First-principles data

With GFN1-xTB (tight binding), we obtain for β-silicon nitride [No. 176] (initialized in the P63 phase) a theoretical band gap of 4.86 eV. When Si3N4 (amorphous) is measured, the band gap is 5.0 eV (stoichiometric). Calculations on NiCoGeSi [No. 4] (+2.4% uniaxial strain parallel to [010]) with DFT (PBE) yield a theoretical band gap of 0.00 eV.